compound; system; theory; remark; atomic s spin population ρ_s in the PAW sphere [electrons]; p-projected spin density integrated over the atomic PAW sphere [electrons]; on-site d spin population (PAW sphere) [electrons]
non-crystalline InGaZnO4; "Ga atom (neighbours O at 1.84, 1.85, 1.88 and 1.89 Å; nearest metal Ga at 3.06 Å; 2.32 Å from the defect) at interstitial H (charge 0; as H on metal; nearest metals Zn at 2.0 Å, Ga at 2.3 Å, Ga at 2.5 Å, Zn at 2.6 Å and Zn at 2.7 Å)"; LAK on r2SCAN geometries; "a learned potential made the glass; the structure isn't a minimum in HSE06; this form is never the stable one in HSE06"; -0.004; -0.006; 0.000